DFT results

AgAuBa2Bi2 [#187] by LDA → a-axis length 4.852 Å, c-axis lattice parameter 9.026 Å
sinoite (disilicon dinitride oxide), (010) surface plane, 11.0 Å film by LDA → electron affinity 3.71 eV
orthorhombic barium bromide, (001) surface plane, 14.8 Å film by PET-OMat-S (machine-learned potential) → surface energy 0.16 J/m²
pyrite-type palladium diantimonide, (001) surface plane, 6.5 Å film by PBEsol → surface energy 0.75 J/m²
Pt3TeSSe4 [Cm], neutral S-on-Se antisite (site 4 of 4), 27-atom cell by PBEsol (remark: doubtful) → electronic density of states near the Fermi level (within about 0.4 eV) 0.270 states/eV per atom
W2MoS6, neutral S vacancy (next to 3 W) in a sheet, 27-atom cell by PBE → electron affinity 4.40 eV
θ-alumina [#12], (001) surface plane, 16.4 Å film by PBEsol → surface energy 1.67 J/m²; vs experiment: Al2O3 (phase not stated): mean surface energy = 0.9 J/m²
AlAsGaN [#156], (11-20) surface plane, 7.1 Å film by PBEsol+D3 (remark: doubtful: it includes the strain energy of another functional's geometry) → surface energy 0.45 J/m²
rock-salt cadmium oxide, (001) surface plane, 9.4 Å film by PBEsol (remark: doubtful) → electron work function 4.96 eV
Mg2O3Zn [#164] by PBE0 → theoretical widest band gap in the vicinity of the Fermi level 5.704 eV, theoretical energy gap between occupied and unoccupied states 5.704 eV
bismuth sulfide [#166], nanosheet, 2 layers by HSE03 → electron affinity 5.24 eV
Bi2MnAlO6 [R3] by HSEsol → maximum site-projected spin moment 3.444 μ_B
hafnium indium carbide MAX phase [#194], neutral antisite Hf on the In sublattice, 32-atom cell, from the pure elements by BLYP (remark: doubtful: it includes the strain energy of another functional's geometry) → ΔEf 1.31 eV
ordered Ga0.25Al0.75P0.25As0.75 [#8], (010) surface plane, 4.0 Å film by HSE06@PBE → theoretical energy gap 2.61 eV
InGaN2 [P4/mmm] by GFN1-xTB (tight binding) → average volume per atom 12.6 A^3/atom
AuLa2Pt [#38], substitutional Sr impurity at the La site (next to 3 Au and 4 Pt), 8.33% Sr by PBEsol → electronic density of states near the Fermi level (within about 0.4 eV) 0.759 states/eV per atom
Sn3STe2 [P-3m1], (10-10) surface, 11.2 Å film by PBEsol → electron work function 4.35 eV
AuBi2PdSn6 [#3], (001) surface plane, 11.7 Å film by PBEsol (remark: doubtful) → electronic density of states near the Fermi level (within about 0.2 eV) 0.488 states/eV per atom
ordered W0.5Mo0.5N [#156] by PW91 → electronic density of states near the Fermi level (within about 0.2 eV) 0.646 states/eV per atom
AgAuIn [#160] by MACE-MPA-0 (machine-learned potential) (remark: without LO-TO splitting) → maximum zone-center phonon frequency (no LO-TO splitting) 136 1/cm
ordered Ga0.75Al0.25P0.5As0.5 [#8], (010) surface plane, 9.8 Å film by HSE06@PBE → theoretical energy gap 1.47 eV
fluorite-type SrCl2 [Fm-3m], (111) surface, 4.0 Å film by r²SCAN+rVV10+SOC → ionisation energy 7.55 eV
PdNiGe2 [P21/m], (010) surface, 5.3 Å film by PBE → electronic density of states near the Fermi level (within about 0.2 eV) 0.443 states/eV per atom
ordered Zr0.5Ti0.5O2 [#4] by PBEsol → avg. distance from Zr to its 7 NNs 2.133 Å
PbSnBr4 [C2/m], sheet, 1 layer by rev-vdW-DF2 → E_f -1.01 eV/atom
HfZrTa2Nb2N6 [Cm] by r2SCAN → electronic density of states near the Fermi level (within about 0.4 eV) 0.316 states/eV per atom
TaNbN2 [P-3m1], (10-10) surface, 10.0 Å film by PBEsol → average nearest-neighbour interatomic distance 2.158 Å, film thickness t from the outermost nuclear positions 8.755 Å, minimum nearest-neighbour distance 2.072 Å
rhombohedral lithium niobate [#161], (11-20) surface plane, 10.3 Å film by PBE → ionisation energy 6.95 eV
zinc-blende aluminum nitride by HSE06@PBE → theoretical energy gap 4.65 eV; vs experiment: band gap = 5.34 eV (zincblende)
C2HfTa [#123] by PBEsol → E_f -0.87 eV/atom
ordered Mg0.5Cd0.5O [#6] by r2SCAN → E_f -2.00 eV/atom
As3In5N2 [#160], (11-20) surface plane, 4.0 Å film by PBEsol → theoretical minimum direct band gap 1.404 eV